Computed values

Calculations on the aqueous cleavage of the Si-N bond of Si(NH2)2F-NHSiH3 (a cluster model of silicon nitride) by acid hydrolysis with H3O⁺ (3 further explicit waters, etchant at 1 mol/L, associative path) with ωB97M-V/SMD//B3LYP-D4 (remark: this method missed its lab check) yield a relative Gibbs energy of TS4 (Si-O bond forming, 25 °C, separated reactants = 0) of -39.3 kJ/mol, a Gibbs free energy of the fourth intermediate (adduct) relative to the separated reactants at 25 °C of -51.8 kJ/mol, a free energy ΔG of the fifth activated complex (3 hydrogen transfers) relative to the separate reactants at 25 °C of -28.2 kJ/mol, a Gibbs energy change from the separated reactants to the fifth intermediate (adduct) at 25 °C of -94.0 kJ/mol, a ΔG(isolated reactants → TS6) at 25 °C with the Si-N bond breaking in TS6 of -70.0 kJ/mol and a Gibbs free energy of the product complex relative to the separated reactants at 25 °C of -98.8 kJ/mol.
Calculations on Si–O bond cleavage in SiF₃-OGe(OH)₃, a cluster model of oxidized SiGe, via acidic hydrolysis with H₃O⁺ in aqueous solution (3 additional explicit water molecules, 1 M etchant, associative mechanism) with ωB97M-V/SMD//B3LYP-D4 (remark: this method missed its lab check; probably too high, as the hydronium must stay beside the bond) yield a Gibbs free energy of the fourth transition state (Si-O bond cleavage) relative to the separated reactants at 25 °C of 57.9 kJ/mol and a Gibbs free energy of the product complex relative to the separated reactants at 25 °C of 51.0 kJ/mol.
Calculations on Si-N bond breaking in silicon nitride (modeled by the cluster SiF₃-N(SiH₃)₂) by an aqueous HF/HOAc etchant (associative mechanism, 3 additional explicit waters, preformed etchant complex at 1 mol/L) with LC-ωPBE-D3(BJ)/SMD//B3LYP-D4 (remark: this method missed its lab check; in ωB97M-V/SMD it lies below a neighboring minimum, so is no barrier from that side) yield a Gibbs free energy of the fourth transition state (H transfer) relative to the separated reactants at 25 °C of -28.5 kJ/mol.
Calculations on the Si-N cleavage reaction in the SiN_x wet etch by aqueous H₃PO₄ (model cluster Si(NH₂)₂F-NHSiH₃) (4 additional explicit water molecules, 1 M etchant, associative mechanism) with LC-ωPBE-D3(BJ)/SMD//B3LYP-D4 (remark: this method missed its lab check; in ωB97M-V/SMD it lies below a neighboring minimum, so is no barrier from that side) yield a Gibbs free energy of the fourth transition state (H transfer) relative to the separated reactants at 25 °C of -71.3 kJ/mol.
With PBE0-D3(BJ)/SMD//B3LYP-D4, we obtain for Si–N bond cleavage by H2O, aided by H₂PO₄⁻(aq), in the Si(NH₂)₃-N(SiH₃)₂ cluster model of silicon nitride (3 additional explicit water molecules, 1 M etchant, associative mechanism) (remark: this method missed its lab check) a Gibbs free energy of the fourth transition state (Si-N bond cleavage) relative to the separated reactants at 25 °C of 22.7 kJ/mol and a Gibbs free energy of the product complex relative to the separated reactants at 25 °C of -68.3 kJ/mol.
Calculations on acid hydrolysis of the Si–N bond in the silicon nitride cluster model Si(NH₂)₂F-NH₂ by H₃O⁺ in aqueous solution (3 additional explicit water molecules, 1 M etchant, associative mechanism) with ωB97M-V/C-PCM//B3LYP-D4 (remark: this method missed its lab check; the vibrations don't confirm a saddle) yield a relative Gibbs energy of TS4 (Si-O bond forming, 25 °C, separated reactants = 0) of -42.2 kJ/mol.
Calculations on the aqueous cleavage of the Si-N bond of Si(NH2)2(OH)-NHSiH3 (a cluster model of silicon nitride) by NH2OH (by its O) (3 additional explicit water molecules, 1 M etchant, associative mechanism) with r2SCAN-D4/SMD//B3LYP-D4 (remark: this method missed its lab check) yield a Gibbs free energy of the fourth transition state (Si-N bond cleavage) relative to the separated reactants at 25 °C of 29.6 kJ/mol and a Gibbs free energy of the product complex relative to the separated reactants at 25 °C of -34.0 kJ/mol.
Calculations on aqueous Ge-Sn scission with F⁻ as the etching species (GeF₃-SnH₃ cluster for GeSn) (3 additional explicit water molecules, 1 M etchant, associative mechanism) with r2SCAN-D4/SMD//B3LYP-D4 (remark: this method missed its lab check) yield a relative Gibbs energy of TS4 (Ge-O bond forming, 25 °C, separated reactants = 0) of 93.7 kJ/mol, a Gibbs energy of the fourth intermediate relative to the separated reactants (with the bond broken and a new group on the center, 25 °C) of 52.2 kJ/mol, a free energy ΔG of the fifth activated complex (2 hydrogen transfers) relative to the separate reactants at 25 °C of 71.4 kJ/mol and a Gibbs free energy of the product complex relative to the separated reactants at 25 °C of -12.9 kJ/mol.
With PBE0-D3(BJ)/SMD//B3LYP-D4, we obtain for the Ta–O bond-breaking reaction of the Ta₂O₅ model cluster TaO(OH)₂-OTaO(OH)₂ with HO₂⁻ (O–O bond retained) in water (3 added explicit waters, c(etchant) = 1 mol/L, via initial addition of the new group to the metal) (remark: this method missed its lab check; no saddle was found, so a constrained structure stands in for it; in ωB97M-V/SMD it lies below a neighboring minimum, so is no barrier from that side; includes the metal's uptake of water; the metal may hold too few waters; forms with a further bridge, which can be much lower, were left out) a Gibbs free energy of the fourth transition state (Ta-O bond cleavage) relative to the separated reactants at 25 °C of -80.0 kJ/mol.
Calculations on the aqueous cleavage of the Si-O bond of SiF3-OSi(OH)3 (a cluster model of SiO2) by HF2⁻ (3 further explicit waters, etchant at 1 mol/L, associative path) with DLPNO-CCSD(T)/CBS//B3LYP-D4 plus ωB97M-V/SMD solvation (remark: this method missed its lab check) yield a Gibbs free energy of the fourth transition state (Si-O bond cleavage) relative to the separated reactants at 25 °C of -25.6 kJ/mol and a Gibbs free energy of the product complex relative to the separated reactants at 25 °C of -49.6 kJ/mol.
Calculations on the aqueous cleavage of the Sn-O bond of Sn(CH3)(OH)2-OSn(OH)2CH3 (a cluster model of a tin-oxo resist) by HF2⁻ (3 further explicit waters, etchant at 1 mol/L, a path on which the metal first binds the new group) with ωB97M-V/SMD//B3LYP-D4 (remark: this method missed its lab check; includes the metal's uptake of water; the metal may hold too few waters; forms with a further bridge, which can be much lower, were left out) yield a Gibbs free energy of the fourth transition state (Sn-O bond cleavage) relative to the separated reactants at 25 °C of -22.8 kJ/mol and a Gibbs free energy of the product complex relative to the separated reactants at 25 °C of -43.5 kJ/mol.
Calculations on H₃PO₄-promoted Si–N hydrolysis of the silicon nitride model cluster Si(NHSiH₃)(OH)₂-NHSiH₃ in water (3 additional explicit water molecules, 1 M etchant, associative mechanism) with LC-ωPBE-D3(BJ)/SMD//B3LYP-D4 (remark: this method missed its lab check) yield a Gibbs free energy of the fourth transition state (Si-N bond cleavage) relative to the separated reactants at 25 °C of 20.7 kJ/mol and a Gibbs free energy of the product complex relative to the separated reactants at 25 °C of -30.1 kJ/mol.
Calculations on the cleavage of the Si–O bond by NH₃ in water for the Si(OSiH₃)₂F-OSiH₃ cluster model of SiO₂ (3 additional explicit water molecules, 1 M etchant, associative mechanism) with r2SCAN-D4/SMD//B3LYP-D4 (remark: this method missed its lab check; the vibrations don't confirm a saddle) yield a Gibbs free energy of the fourth transition state (Si-O bond cleavage) relative to the separated reactants at 25 °C of 67.0 kJ/mol.
Calculations on H₃PO₄-promoted Si–O bond cleavage by water in the tin silicate cluster Si(OH)₃-OSn(OH)₃ in aqueous solution (3 additional explicit water molecules, 1 M etchant, associative mechanism) with ωB97M-V/C-PCM//B3LYP-D4 (remark: this method missed its lab check; includes the metal's uptake of water; the metal may hold too few waters; forms with a further bridge, which can be much lower, were left out) yield a Gibbs free energy of the fourth transition state (Si-O bond cleavage) relative to the separated reactants at 25 °C of 9.1 kJ/mol and a Gibbs free energy of the product complex relative to the separated reactants at 25 °C of -57.4 kJ/mol.
With ωB97M-V/C-PCM//B3LYP-D4, we obtain for the aqueous cleavage of the B-O bond of B(OH)2-OSi(OH)3 (a cluster model of borosilicate glass) by HF with acetic acid (associative mechanism, 3 additional explicit waters, preformed etchant complex at 1 mol/L) (remark: this method missed its lab check) a Gibbs free energy of the fourth transition state (B-O bond cleavage) relative to the separated reactants at 25 °C of 34.1 kJ/mol and a Gibbs free energy of the product complex relative to the separated reactants at 25 °C of 18.7 kJ/mol.
With LC-ωPBE-D3(BJ)/SMD//B3LYP-D4, we obtain for the cleavage of the Zr–O bond by H₂O₂ (O–O bond retained) in water for the ZrF₃-OZr(OH)₃ cluster model of ZrO₂ (3 added explicit waters, c(etchant) = 1 mol/L, via initial addition of the new group to the metal) (remark: this method missed its lab check; includes the metal's uptake of water; the metal may hold too few waters; forms with a further bridge, which can be much lower, were left out) a Gibbs energy ΔG of the 2-fold H-transfer transition state TS4 referenced to the separate reactants at 25 °C of -53.5 kJ/mol, a Gibbs energy of the fourth intermediate relative to the separated reactants (with the bond whole and a new group other than water on the metal, 25 °C) of -56.5 kJ/mol, a Gibbs energy at 25 °C of the fifth transition state, in which the zirconium–oxygen bond breaks, measured from the separate reactants of -50.1 kJ/mol and a Gibbs free energy of the product complex relative to the separated reactants at 25 °C of -85.4 kJ/mol.
Calculations on the aqueous-phase attack of the HF₂⁻ ion that cleaves the Si–N bond of SiF₃-N(SiH₃)₂ (a cluster representing silicon nitride) (3 additional explicit water molecules, 1 M etchant, associative mechanism) with LC-ωPBE-D3(BJ)/SMD//B3LYP-D4 (remark: this method missed its lab check) yield a Gibbs free energy of the fourth transition state (Si-N bond cleavage) relative to the separated reactants at 25 °C of -42.1 kJ/mol and a Gibbs free energy of the product complex relative to the separated reactants at 25 °C of -67.5 kJ/mol.
Calculations on the aqueous cleavage of the Si-O bond of SiF2-O in the ring SiF2O(SiH2O)3 (a cluster model of SiO2) by HF2⁻ (3 further explicit waters, etchant at 1 mol/L, associative path) with r2SCAN-D4/SMD//B3LYP-D4 (remark: this method missed its lab check) yield a Gibbs free energy of the fourth transition state (Si-O bond cleavage) relative to the separated reactants at 25 °C of -0.6 kJ/mol and a Gibbs free energy of the product complex relative to the separated reactants at 25 °C of -20.7 kJ/mol.
With ωB97M-V/C-PCM//B3LYP-D4, we obtain for the aqueous cleavage of the Si-N bond of SiF3-NHSiH3 (a cluster model of silicon nitride) by HF with H3PO4 (3 further explicit waters, etchant at 1 mol/L, its parts already together, associative path) (remark: this method missed its lab check; no saddle was found, so a constrained structure stands in for it) a Gibbs free energy of the fourth transition state (Si-N bond cleavage) relative to the separated reactants at 25 °C of 2.7 kJ/mol.
With ωB97M-V/SMD//B3LYP-D4, we obtain for Si-N hydrolysis in SiF₃-NHSiH₃ (SiN cluster model, aqueous, ethylenediamine-assisted) (3 additional explicit water molecules, 1 M etchant, associative mechanism) (remark: this method missed its lab check; in ωB97M-V/SMD it lies below a neighboring minimum, so is no barrier from that side) a Gibbs free energy of the fourth transition state (H transfer) relative to the separated reactants at 25 °C of -20.4 kJ/mol and a Gibbs energy at 25 °C of the fifth transition state, in which the silicon–nitrogen bond breaks, measured from the separate reactants of -20.5 kJ/mol.
Calculations on Si–O bond breaking by HF(aq) in the oxide of SiGe modeled as a SiF₃-OGe(OH)₃ cluster (3 additional explicit water molecules, 1 M etchant, associative mechanism) with ωB97M-V/C-PCM//B3LYP-D4 (remark: this method missed its lab check; in ωB97M-V/SMD it lies below a neighboring minimum, so is no barrier from that side) yield a Gibbs free energy of the fourth transition state (H transfer) relative to the separated reactants at 25 °C of 22.6 kJ/mol.
Calculations on aqueous-phase scission of the silicon–oxygen bond in SiF₃-OSi(OH)₂F (a molecular model for SiO₂) by the HF₂⁻ ion (3 additional explicit water molecules, 1 M etchant, associative mechanism) with ωB97M-V/SMD//B3LYP-D4 (remark: this method missed its lab check) yield a Gibbs free energy of the fourth transition state (Si-O bond cleavage) relative to the separated reactants at 25 °C of -38.7 kJ/mol and a Gibbs free energy of the product complex relative to the separated reactants at 25 °C of -59.5 kJ/mol.
With r2SCAN-D4/SMD//B3LYP-D4, we obtain for Si–N bond cleavage by H₃PO₄ together with H₃O⁺ in the silicon nitride cluster model Si(NH₂)₂(OH)-NHSiH₃ in aqueous solution (associative mechanism, 3 additional explicit waters, preformed etchant complex at 1 mol/L) (remark: this method missed its lab check; no saddle was found, so a constrained structure stands in for it) a Gibbs free energy of the fourth transition state (Si-N bond cleavage) relative to the separated reactants at 25 °C of -51.1 kJ/mol.
With ωB97M-V/SMD//B3LYP-D4, we obtain for Si-N bond breaking in silicon nitride (modeled by the cluster Si(NH₂)₂(OH)-NHSiH₃) by an aqueous HF/HOAc etchant (associative mechanism, 3 additional explicit waters, preformed etchant complex at 1 mol/L) (remark: this method missed its lab check) a Gibbs energy ΔG of the 2-fold H-transfer transition state TS4 referenced to the separate reactants at 25 °C of -4.0 kJ/mol, a Gibbs free energy of the fourth intermediate (adduct) relative to the separated reactants at 25 °C of -82.3 kJ/mol, a Gibbs energy at 25 °C of the fifth transition state, in which the silicon–nitrogen bond breaks, measured from the separate reactants of -59.0 kJ/mol and a Gibbs free energy of the product complex relative to the separated reactants at 25 °C of -94.5 kJ/mol.